When Pd incorporated on the Ga sublattice (Pd$_{\mathrm{Ga}}$) in GaAs (charge -1, spin 1, about C3v symmetry, nucleus: Pd with 4 As at 2.44 to 2.46 Å, part of the defect and with the most spin) is calculated with DD-PBE0 on HSE06 geometries (remark: transition-metal guests' couplings missed their lab check; the ground state is unsure; sensitive to the k-mesh; the orbital term is left out, and may be large), the isotropic ¹⁰⁵Pd hyperfine coupling a is 22.1 MHz and the axial ¹⁰⁵Pd hyperfine coupling b (A∥ = a + 2b) is 9.52 MHz.